SrPdP (#109); HSE06; density of states within about 0.2 eV of the Fermi level: 0.349 states/eV per atom